compound, space group, functional, remark, result
Nb3Mo2CrN6, C2/m, DFT (PBEsol), not the ground state; doubtful, average distance between N and its 6 nearest neighbours 2.166 angstrom
C1 Co8 N3, "C2/m, No. 12", DFT (r2SCAN), -, average distance between N and its 6 nearest neighbours 1.875 angstrom; average distance between C and its 6 nearest neighbours 1.883 angstrom
N1 O1 Zn2 Zr4, "Amm2, No. 38", DFT (r2SCAN), -, average distance between N and its 6 nearest neighbours 2.255 angstrom
Zr6N5O, C2/m, DFT (r2SCAN), -, average distance between N and its 6 nearest neighbours 2.280 angstrom